Cr diffusion along the coincidence interface of Cu(111) with β-Si3N4(0001), matched at 9:1 surface cells, rotated by 0°, Si3N4 strained by -0.3% and -0.3%; GGA-PBEsol (remark: the same calculation in r2SCAN missed its lab check; an idealized interface); migration barrier of the pair of substitutional Cr and a vacancy on Cu sites (along [-101]) 1.21 eV; migration barrier of the pair of substitutional Cr and a vacancy on Cu sites (along [1-21]) 1.21 eV; migration barrier of the Cr interstitial or interstitialcy (along [-101]) 2.02 eV; migration barrier of the Cr interstitial or interstitialcy (along [1-21]) 2.02 eV